Simulation summary

At the MACE-MPA-0 (machine-learned potential) level, CoPtSi in F-43m shows a Hill shear modulus of 64.76 GPa, a Young's modulus E in the Hill approximation of 173.6 GPa, a C11 of 289.6 GPa, a C12 of 127.4 GPa, a C44 of 55.69 GPa and a polycrystalline Poisson's ratio ν (Hill average) of 0.341.